First-principles data

Task: estimate the r2SCAN with HSE06's edges result for WC-type vanadium nitride.
Answer: Schottky barrier height for electrons φ$_{Bn}$ at the GaN(10−10) contact, calculated with r2SCAN and HSE06 band-edge positions 1.07 eV and Φ$_{Bp}$ on GaN(10−10) (r2SCAN, HSE06 band edges) 2.13 eV

Q: What does r2SCAN with HSE06's edges give for Fe2P-type palladium silicide?
A: The Schottky barrier height for electrons φ$_{Bn}$ at the GaN(10−10) contact, calculated with r2SCAN and HSE06 band-edge positions is 1.34 eV and the Φ$_{Bp}$ on GaN(10−10) (r2SCAN, HSE06 band edges) is 1.86 eV.

Q: What does r2SCAN with HSE06's edges give for Er$_2$MgSi$_2$ (space group P4/mbm) (partner: GaN(10-10), face: (2 1 1)) (remark: 4f levels left out)?
A: The Schottky barrier height for electrons φ$_{Bn}$ at the GaN(10−10) contact, calculated with r2SCAN and HSE06 band-edge positions is 0.82 eV and the Φ$_{Bp}$ on GaN(10−10) (r2SCAN, HSE06 band edges) is 2.38 eV.